DFT results

At the DFT-r2SCAN level, an O vacancy near the interface of Al2O3 on cation-terminated In0.5Ga0.5As(001) (1.0 Å into the amorphous Al2O3 from interface 1, the upper cation-terminated (001) face of In0.5Ga0.5As against Al2O3, total charge +2, reaction: H in the O vacancy + H on a nearby anion → the vacancy + H2) (remark: one path at one site in one model; only H's modes are counted; not checked against measurements) shows a change in forward barrier height due to zero-point energy, for hydrogen of -0.109 eV, a zero-point energy correction to the forward activation energy, with deuterium of -0.077 eV, a zero-point correction to the reverse barrier with hydrogen of -0.023 eV, a ZPE correction to the reverse activation energy (D) of -0.017 eV, a zero-point energy contribution to ΔE of reaction, with hydrogen of -0.085 eV and a ZPE correction to ΔE_rxn with D in place of H of -0.060 eV.

According to DFT-r2SCAN, oxygen vacancy near the HfO2/Si(001) interface (2.7 Å into the amorphous HfO2 from interface 1, the upper (001) face of Si against HfO2, total charge +1, reaction: H in the O vacancy → the vacancy + H on a nearby anion) (remark: one path at one site in one model; only H's modes are counted; not checked against measurements) has a change in forward barrier height due to zero-point energy, for hydrogen of -0.026 eV, a zero-point energy correction to the forward activation energy, with deuterium of -0.019 eV, a zero-point correction to the reverse barrier with hydrogen of -0.140 eV, a ZPE correction to the reverse activation energy (D) of -0.099 eV, a zero-point energy contribution to ΔE of reaction, with hydrogen of 0.113 eV and a ZPE correction to ΔE_rxn with D in place of H of 0.080 eV.

According to DFT-r2SCAN, a dangling bond of N3≡Ga• type near the GaN(0001)/Al2SiO5 interface (0.9 Å into the GaN from interface 1, the Ga face, (0001), of GaN against Al2SiO5, total charge 0, reaction: Ga-H → bare Ga + H on a nearby anion) (remark: one path at one site in one model; the products have a lower arrangement; only H's modes are counted; not checked against measurements) has a change in forward barrier height due to zero-point energy, for hydrogen of -0.058 eV, a zero-point energy correction to the forward activation energy, with deuterium of -0.041 eV, a zero-point correction to the reverse barrier with hydrogen of -0.146 eV, a ZPE correction to the reverse activation energy (D) of -0.103 eV, a zero-point energy contribution to ΔE of reaction, with hydrogen of 0.088 eV and a ZPE correction to ΔE_rxn with D in place of H of 0.063 eV.

According to DFT-r2SCAN, an Ga3≡As• dangling bond near the HfO2/GaAs(110) interface (1.3 Å into the GaAs from interface 1, the upper (110) face of GaAs against HfO2, total charge +1, reaction: As-H + H on an anion → bare As + H2) (remark: one path at one site in one model; HSE06 and r2SCAN have different tops; only H's modes are counted; not checked against measurements) has a change in forward barrier height due to zero-point energy, for hydrogen of -0.151 eV, a zero-point energy correction to the forward activation energy, with deuterium of -0.107 eV, a zero-point correction to the reverse barrier with hydrogen of -0.052 eV, a ZPE correction to the reverse activation energy (D) of -0.037 eV, a zero-point energy contribution to ΔE of reaction, with hydrogen of -0.099 eV and a ZPE correction to ΔE_rxn with D in place of H of -0.070 eV.